First-principles data

According to r²SCAN, InAlP2, P-4m2 phase, with 1.56% of P replaced by C (3.4 × 10^20 cm^-3) (ordered alloy, periodic array of neutral dopants, at the undoped r2SCAN lattice, no spin-orbit coupling) (remark: the same calculation in HSE06 missed its lab check) has an optical effective mass of the valence-band holes of 0.600 m_e and a bare plasma energy of 0.884 eV.